Calculations on Ru4Ge3Si (R3) with PET-OMat-S+D3(BJ) (machine-learned potential) yield a lowest optical phonon at the zone centre (negative if imaginary) of 120.6 cm⁻¹.